Calculated properties

Within r²SCANh, CdGa15As15Po (Cm) is found to have a theoretical density of 5.52 g cm⁻³ and an energy relative to competing phases of 57 meV/atom.

Within DFT-r2SCAN, Ag<sub>10</sub>AuTc(PO<sub>4</sub>)<sub>4</sub> (I-4, tetragonal) is found to have a theoretical density of 6.15 g cm⁻³, an energy relative to competing phases of 136 meV/atom and an E<sub>coh</sub> per atom of 4.23 eV per atom.

Sc<sub>4</sub>SeS<sub>3</sub> (Cmmm, orthorhombic) was studied in DFT-r2SCAN, where its theoretical density equals 4.01 g cm⁻³, its energy relative to competing phases equals 32 meV/atom, its E<sub>coh</sub> per atom equals 5.48 eV per atom and its D(E<sub>F</sub>) equals 0.46 per eV per atom.

Within r²SCAN+U+rVV10, Cu<sub>5</sub>GaRuV<sub>6</sub>O<sub>23</sub> (P2<sub>1</sub>, monoclinic) is found to have a theoretical density of 4.79 g cm⁻³.

Within DFT-r2SCAN, beryllium silicon nitride (Pca2<sub>1</sub>, orthorhombic) is found to have a theoretical density of 3.25 g cm⁻³, an energy relative to competing phases of -142 meV/atom and an E<sub>coh</sub> per atom of 5.91 eV per atom. In the lab, BeSiN2 (wurtzite, P63mc) shows a density of 3.12 g/cm³ (pycnometric).

Within DFT-r2SCAN, Hf5Ga3 (P63/mcm) is found to have a theoretical density of 11.74 g cm⁻³, an energy relative to competing phases of -13 meV/atom, an E<sub>coh</sub> per atom of 5.55 eV per atom and a D(E<sub>F</sub>) of 0.66 per eV per atom.

Within r²SCAN+rVV10, NbPS (Immm, orthorhombic) is found to have a theoretical density of 5.32 g cm⁻³, an energy relative to competing phases of 31 meV/atom, an E<sub>coh</sub> per atom of 5.46 eV per atom and a D(E<sub>F</sub>) of 0.48 per eV per atom. Experimentally, it has a density of 5.29 g/cm³ (powder).

Within DFT (LDA), nickel gold tin telluride (Ni<sub>11</sub>AuSn<sub>4</sub>Te<sub>8</sub>) (P6<sub>3</sub>/mmc, hexagonal) is found to have a theoretical density of 8.77 g cm⁻³, an energy relative to competing phases of 45 meV/atom and a D(E<sub>F</sub>) of 0.53 per eV per atom.

cesium lead tungsten oxide (Cs<sub>2</sub>PbW<sub>3</sub>O<sub>12</sub>) (P-3c1, trigonal) was studied in DFT-r2SCAN, where its theoretical density equals 4.93 g cm⁻³, its energy relative to competing phases equals 105 meV/atom and its E<sub>coh</sub> per atom equals 5.51 eV per atom.

La5Bi3 (P63/mcm) was studied in r²SCAN+rVV10, where its theoretical density equals 8.06 g cm⁻³, its energy relative to competing phases equals 14 meV/atom, its E<sub>coh</sub> per atom equals 4.61 eV per atom and its D(E<sub>F</sub>) equals 0.72 per eV per atom.

Within r²SCAN+rVV10, In<sub>4</sub>Sb<sub>3</sub>P (Pmm2, orthorhombic) is found to have a theoretical density of 5.52 g cm⁻³, an energy relative to competing phases of 25 meV/atom, an E<sub>coh</sub> per atom of 3.03 eV per atom and a D(E<sub>F</sub>) of 0.00 per eV per atom.

Zr7C6 (R-3) was studied in DFT-PBEsol, where its theoretical density equals 6.59 g cm⁻³, its energy relative to competing phases equals -10 meV/atom and its D(E<sub>F</sub>) equals 0.18 per eV per atom.

Within DFT-PBEsol, Zr<sub>5</sub>CTe<sub>3</sub> (Pnma, orthorhombic) is found to have a theoretical density of 7.17 g cm⁻³, an energy relative to competing phases of 178 meV/atom and a D(E<sub>F</sub>) of 0.55 per eV per atom.

Within r²SCAN+rVV10, tin tantalum niobium sulfide (Sn<sub>3</sub>Ta<sub>2</sub>NbS<sub>6</sub>) (P6<sub>3</sub>, hexagonal) is found to have a theoretical density of 6.76 g cm⁻³, an energy relative to competing phases of 25 meV/atom, an E<sub>coh</sub> per atom of 5.32 eV per atom and a D(E<sub>F</sub>) of 0.29 per eV per atom.

Within DFT-r2SCAN, MoAs<sub>2</sub>S (P-1, triclinic) is found to have a theoretical density of 5.63 g cm⁻³, an energy relative to competing phases of 25 meV/atom, an E<sub>coh</sub> per atom of 4.02 eV per atom and a D(E<sub>F</sub>) of 0.14 per eV per atom.

manganese iron germanide (Mn<sub>5</sub>FeGe<sub>3</sub>) (P6<sub>3</sub>/mcm, hexagonal) was studied in DFT-r2SCAN, where its theoretical density equals 7.32 g cm⁻³, its energy relative to competing phases equals 69 meV/atom, its E<sub>coh</sub> per atom equals 3.71 eV per atom and its D(E<sub>F</sub>) equals 0.59 per eV per atom.